Within DFT-r2SCAN, Mo1 Ni4 P1 in P21/m is found to have a D_calc of 8.85 g/cm3, a decomposition energy (negative if stable) of 56 meV per atom, an E_coh of 4.86 eV per atom and an electronic density of states at the Fermi level N(EF) of 1.08 per eV per atom.